DFT results

| formula | space group | case | method | ionization potential (IP) [eV] |
|---|---|---|---|---|
| orthorhombic As2 Ba1 Ca1 Cd1 | Cmc2_1, no. 36 | (100)-oriented surface, 8.8 Å film | DFT (PBEsol) | 3.82 |